## ThTl3 (space group Pm-3m)
r²SCAN results
reflectance (λ = 450 nm): 54 %
reflectance (λ = 550 nm): 70 %
reflectance (λ = 633 nm): 72 %
reflectance (λ = 650 nm): 73 %

## AgNi5Te8 (space group F-43m)
r²SCAN results
mean Bader atomic volume of silver: 23.2 Å3
mean Bader atomic volume of nickel: 13.5 Å3
mean Bader atomic volume of tellurium: 28.8 Å3

## MgGa2Te4 (space group R-3m)
r2SCAN+rVV10 results
DOS at E_F with SOC: 0.009 per eV per atom

## Cu2Au (space group I4/mmm)
r²SCAN results
atomic volume: 13.5 Å³/atom

## YNiAl (space group Pnma)
r²SCAN results
hyperbolic bandwidth: 0.00 eV
average interband ε₂ between 800 and 2500 nm: 40

## Ti2Cu (space group I4/mmm)
r²SCAN results
G: 60.5 GPa
modulus of elasticity in tension: 158 GPa
Poisson's ratio ν: 0.30
ρ: 5.80 g cm⁻³
bulk modulus: 134 GPa
A_U: 0.96

## Rb2Y2ZrS6 (space group C2/m)
r2SCAN+rVV10 shifted to the HSE06 gap results
RI (long-wavelength limit): 2.22
electronic dielectric constant: 4.91
n(589 nm): 2.35
Δn(λ → ∞): 0.152
Δn(589 nm): 0.205
reciprocal dispersive power: 11

## Cs2NaBAs2 (space group C2/m)
HSE06 results
calculated minimum direct band gap: 2.45 eV
calculated E_g (with SOC): 2.17 eV

## Pd6In2H (space group Fm-3m)
r²SCAN results
nearest-neighbour Pd–H distance: 2.02 Å
nearest-neighbour Pd–In distance: 2.84 Å

## V5SiB2 T2 phase
r²SCAN results
Drude plasma frequency: 3.04 eV
√⟨v_F²⟩: 3.08 ×10⁵ m/s
interconnect figure of merit ρλ: 17.1 ×10⁻¹⁶ Ω m²
ħω_p,min: 2.94 eV
largest principal value of ω_p: 3.23 eV
resistivity scaling figure of merit ρλ for the best axis: 15.8 ×10⁻¹⁶ Ω m²

## LaPdSi2 (space group Cmcm)
r²SCAN results
DOS(E_F): 0.37 per eV per atom

## Ta5VFe4 (space group P4/mmm)
r²SCAN results
mean Bader atomic volume of tantalum: 15.5 Å3
mean Bader atomic volume of vanadium: 12.1 Å3
mean Bader atomic volume of iron: 14.2 Å3

## PrCo3P2 (space group Pmmn)
r²SCAN results
remark: 4f levels left out
calculated electronic band gap: 0.00 eV

## VPd6Hg (space group P4/mmm)
r²SCAN results
average net Bader charge per V atom: 1.33 e
average net Bader charge per Pd atom: -0.24 e
average net Bader charge per Hg atom: 0.10 e

## GaV2Te4 (space group C2/m)
r2SCAN+rVV10 results
G: 21.4 GPa
modulus of elasticity in tension: 55.5 GPa
Poisson's ratio ν: 0.30
ρ: 6.31 g cm⁻³
bulk modulus: 44.9 GPa
A_U: 1.3

## Sc3HfC2S2 (space group P3m1)
r²SCAN results
atomic volume: 15.2 Å³/atom